Computed values

crystal & space group & case & functional & result \\
\hline
Ca2SnH2 & I4/mmm & - & r²SCAN & magnetic moment 0.0 μ_B/atom \\
SrNi2P4 & #70 & - & PBEsol, at 300 K with vibrations & PBEsol volume at 300 K including vibrational effects 16.59 Å^3/atom \\
LaPS4 & #58 & - & r2SCAN+rVV10 & magnetic moment 0.0 μ_B/atom \\
BaZn2Al2 & #129 & - & r²SCAN & photon-energy span of the hyperbolic band 0.00 eV; C* 2; color coordinate L* 79; redness (a*) 1; color coordinate b* 1; smallest eigenvalue of the plasma frequency tensor 4.61 eV \\
germanium triphosphide & #166 & - & PBEsol, harmonic & lowest Γ-point optical phonon frequency (PBEsol, negative if imaginary) 101 cm⁻¹; highest Γ-point phonon frequency without LO-TO splitting (PBEsol) 388 cm⁻¹; PBEsol frequency of the softest cell-doubling mode (negative values denote imaginary modes) 76 cm⁻¹; largest imaginary phonon frequency from PBEsol (shown as negative, 0 if none) 0 cm⁻¹; PBEsol highest phonon frequency ω_max 417 cm⁻¹; average phonon frequency (PBEsol) 240 cm⁻¹ \\
Nb2CO2 & #164 & - & r2SCAN+rVV10 & magnetic moment 0.0 μ_B/atom \\
Mg2Cd & #63 & - & linear response in PBEsol & electron-phonon coupling constant 0.28 \\
Li2MgSn2 & #139 & - & r²SCAN & mass per unit volume 4.47 g cm⁻³; E_hull (compound itself excluded from the hull) 92 meV/atom; cohesive energy (E_coh) 2.52 eV/atom; density of states at the Fermi level 0.22 per eV per atom \\
Mg2Ir5ZnB2 & P4/mbm & - & PBEsol, at 300 K with vibrations & PBEsol volume at 300 K including vibrational effects 12.88 Å^3/atom \\
VSiAs & #129 & - & r²SCAN & mass per unit volume 5.98 g cm⁻³; E_hull (compound itself excluded from the hull) 16 meV/atom; cohesive energy (E_coh) 4.53 eV/atom; density of states at the Fermi level 0.16 per eV per atom \\
La2NiH6 & #225 & - & r²SCAN & mass per unit volume 5.73 g cm⁻³; cohesive energy (E_coh) 3.49 eV/atom; density of states at the Fermi level 0.091 per eV per atom \\
La2ZnO2Te2 & #115 & - & GW (G₀W₀@r2SCAN) & calculated bandgap 2.9 eV \\
Ti2PtH2 & #139 & - & r²SCAN & V/N 10 Å^3/atom \\
Hg3Tl & Pm-3m & - & linear response in PBEsol & electron-phonon coupling constant 1.08 \\
Ba3Au & #164 & - & linear response in PBEsol & electron-phonon coupling constant 0.40 \\
Ca2RhH5 & #107 & - & r²SCAN & absolute Raman efficiency of the dominant line in the 1800–2800 cm⁻¹ window 14046.5 10⁻⁹ per cm and steradian \\
AuCl & Cmme & carriers: holes & full matrix elements in PBEsol, on HSE06's bands & μp (full-matrix-element calculation) 50 cm2/V·s \\
CrMn2P12 & #15 & - & r²SCAN & V/N 14 Å^3/atom \\
ZrO(OH)2·6H2O & P2/m & - & r2SCAN+rVV10 & mass per unit volume 1.99 g cm⁻³; E_hull (compound itself excluded from the hull) 54 meV/atom; cohesive energy (E_coh) 4.04 eV/atom \\
titanium nitride fluoride & #109 & - & r2SCAN+D4 & V/N 12 Å^3/atom \\
PtZrSe4 & #164 & - & r2SCAN+rVV10 & low-frequency dielectric constant 29 \\
Pt2TlSb & #187 & - & phonons alone in r2SCAN, at 300 K & mean free path of conduction electrons at 300 K with the r2SCAN meta-GGA 9.6 nm \\
KCu4P2 & #166 & wavelength: 633, thickness: 10 & PBE, from the optical spectrum & intraband plasma frequency 3.93 eV \\
Na3PaTe4 & I-43m & - & r2SCAN+rVV10 & low-frequency dielectric constant 20 \\